Simulation summary

## V_O near the interface of orthorhombic HfO₂ with its (100) face on amorphous SiO₂, 1.9 Å into the amorphous SiO2 from interface 1, total charge 0, reaction: Si-Si + H2 → Si-H + H-Si
DFT (r2SCAN) results
remark: one path at one site in one model; may include a change elsewhere in the stack; not checked against measurements
formation energy of the initial state from the neutral site and gas-phase H₂: 0.14 eV
ETS − E(site⁰) − E(H₂, gas): 2.53 eV

## regular Ga–O bond near the Al₂O₃/In₀.₅Ga₀.₅As(110) interface, 0.0 Å into the amorphous Al2O3 from interface 1, the upper (110) face of In0.5Ga0.5As against Al2O3, total charge 0, reaction: Ga-O + H2 → Ga-H + H-O
r²SCAN+rVV10 results
remark: one path at one site in one model; not checked against measurements
formation energy of the initial state from the neutral site and gas-phase H₂: 0.20 eV
ETS − E(site⁰) − E(H₂, gas): 0.81 eV
final-state energy relative to the isolated neutral site and gas-phase H₂: 0.54 eV

## a regular Si-N bond near the interface of nitrided SiO2 on Si(001), 0.0 Å into the amorphous SiO2 from interface 2, total charge 0, reaction: Si-N + H2 → Si-H + H-N
hybrid DFT (HSE06) results
remark: one path at one site in one model; not checked against measurements
formation energy of the initial state from the neutral site and gas-phase H₂: 0.60 eV
ETS − E(site⁰) − E(H₂, gas): 2.27 eV
final-state energy relative to the isolated neutral site and gas-phase H₂: 1.05 eV

## ordinary Si-O bond near the o-phase Hf₀.₅Zr₀.₅O₂(100)/a-SiO₂ interface, 0.1 Å into the amorphous SiO2 from interface 2, total charge 0, reaction: among the atoms of Si-O + H2, a step that breaks Si-O and H-H and forms Zr-O, Si-H and O-H
DFT (r2SCAN) results
remark: one path at one site in one model; not checked against measurements
formation energy of the initial state from the neutral site and gas-phase H₂: -0.05 eV
final-state energy relative to the isolated neutral site and gas-phase H₂: 1.83 eV

## non-defective Zr–O bond near the monoclinic ZrO₂(001)/amorphous SiO₂ interface, 0.3 Å into the monoclinic ZrO2 from interface 1, total charge 0, reaction: Zr-O + H2 → Zr-H + H-O
HISS results
remark: one path at one site in one model; not checked against measurements
formation energy of the initial state from the neutral site and gas-phase H₂: 0.03 eV
ETS − E(site⁰) − E(H₂, gas): 1.76 eV
final-state energy relative to the isolated neutral site and gas-phase H₂: 1.11 eV

## regular Si-O bond near the SiO₂/4H-SiC(112̄0) interface, 0.2 Å into the 4H-SiC from interface 1, total charge 0, reaction: Si-O + H2 → Si-H + H-O
hybrid DFT (HSE06) results
remark: one path at one site in one model; not checked against measurements
formation energy of the initial state from the neutral site and gas-phase H₂: 0.10 eV
ETS − E(site⁰) − E(H₂, gas): 3.22 eV
final-state energy relative to the isolated neutral site and gas-phase H₂: 1.79 eV

## an O vacancy near the interface of HfO2 on Si(001), 2.7 Å into the amorphous HfO2 from interface 1, the upper (001) face of Si against HfO2, total charge 0, reaction: the O vacancy + H2 → 2 H on its cations
DFT (r2SCAN) results
remark: one path at one site in one model; the start was held apart, and is no minimum; the H2 is bound to the site; not checked against measurements
formation energy of the initial state from the neutral site and gas-phase H₂: 0.57 eV

## O vacancy close to the Si(001)/HfSiO₄ interface, 0.9 Å into the amorphous HfSiO4 from interface 1, the upper (001) face of Si against HfSiO4, total charge 0, reaction: Si-Si + H2 → Si-H + H-Si
DFT (r2SCAN) results
remark: one path at one site in one model; not checked against measurements
formation energy of the initial state from the neutral site and gas-phase H₂: 0.22 eV
ETS − E(site⁰) − E(H₂, gas): 1.65 eV
final-state energy relative to the isolated neutral site and gas-phase H₂: -0.36 eV

## a regular Si-O bond near the interface of Si4O5N2 on Si(001), 1.3 Å into the Si from interface 2, total charge 0, reaction: Si-O + H2 → Si-H + H-O
RPBE results
remark: one path at one site in one model; not checked against measurements
formation energy of the initial state from the neutral site and gas-phase H₂: 1.34 eV
ETS − E(site⁰) − E(H₂, gas): 2.41 eV
final-state energy relative to the isolated neutral site and gas-phase H₂: 1.42 eV

## near-interface Al-O bond in amorphous Al₂O₃ on 1L MoS₂, 2.1 Å into the amorphous Al2O3 from interface 1, total charge 0, reaction: Al-O + H2 → Al-H + H-O
RPBE results
remark: one path at one site in one model; may include a change elsewhere in the stack; not checked against measurements
formation energy of the initial state from the neutral site and gas-phase H₂: 1.28 eV
ETS − E(site⁰) − E(H₂, gas): 2.89 eV